Calculated properties

* WV2O6 (P42/mnm): LDA+U net spin moment 0.45 μ_B/atom